Calculated properties

orthorhombic Zr₂NiN (Cmcm) by r2SCAN -> crystallographic density Dx 7.32 g/cm^3, energy relative to competing phases 89 meV per atom, E_coh 6.32 eV/atom, DOS at the Fermi level 0.67 per eV per atom
orthorhombic Cs₂AgSbTe₄ (Fddd) by r2SCAN+rVV10 -> crystallographic density Dx 5.28 g/cm^3, E_coh 2.78 eV/atom
HfSiSe (P4/nmm) by r2SCAN -> crystallographic density Dx 8.20 g/cm^3, energy relative to competing phases -36 meV per atom, E_coh 5.62 eV/atom, DOS at the Fermi level 0.17 per eV per atom [measured: density 8.65 g/cm³ (tetragonal, X-ray density)]
tetragonal Cd₂SiAs₂Br₂ (P4̄m2) by r2SCAN+rVV10 -> crystallographic density Dx 4.87 g/cm^3, energy relative to competing phases 106 meV per atom, E_coh 2.82 eV/atom
trigonal Cs₄Zr₉N₁₂ (P3̄m1) by r2SCAN+rVV10 -> crystallographic density Dx 4.05 g/cm^3, energy relative to competing phases 22 meV per atom, E_coh 6.13 eV/atom, DOS at the Fermi level 0.26 per eV per atom
cubic ordered GaSb₀.₁₂₅As₀.₈₇₅ (F4̄3m) by r2SCAN -> crystallographic density Dx 5.32 g/cm^3, energy relative to competing phases 18 meV per atom, E_coh 3.24 eV/atom
MnPd3Zn2 (P2/m) by r2SCAN -> crystallographic density Dx 9.82 g/cm^3, energy relative to competing phases 15 meV per atom, E_coh 3.64 eV/atom, DOS at the Fermi level 0.19 per eV per atom
CsNa2TlHfO4 (Ima2) by r2SCAN+rVV10 -> crystallographic density Dx 5.90 g/cm^3, energy relative to competing phases 195 meV per atom, E_coh 4.72 eV/atom
rhombohedral MoB₆O₁₂ (R3̄) by r2SCAN+rVV10 -> crystallographic density Dx 2.87 g/cm^3, energy relative to competing phases 88 meV per atom, E_coh 6.50 eV/atom
hexagonal Zr₂Cu₂As₃ (P6₃/mmc) by r2SCAN -> crystallographic density Dx 6.95 g/cm^3, energy relative to competing phases 14 meV per atom, E_coh 4.75 eV/atom, DOS at the Fermi level 0.30 per eV per atom
orthorhombic Ba₂Sc₂O₅ (Cmmm) by r2SCAN -> crystallographic density Dx 5.25 g/cm^3, energy relative to competing phases 40 meV per atom, E_coh 6.33 eV/atom
triclinic LiSiSe₂ (P1̄) by r2SCAN -> crystallographic density Dx 3.44 g/cm^3, E_coh 3.68 eV/atom